Calculated properties

Crystal; Method; Shortest interatomic distance to Cu at the top of the lowest hopping barrier [Å]; Vertical distance above the clean surface's outermost atom at the saddle of the minimum-barrier hop [Å]; net atomic charge from Bader analysis at the saddle of the easiest hop [e]; Size of the adatom's Hirshfeld spin moment at the activated state of the easiest hop [μ_B]
isolated Mo adatom on Cu(100) under 3% biaxial tensile strain; r²SCAN+rVV10; 2.49; 1.96; 0.35; 4.34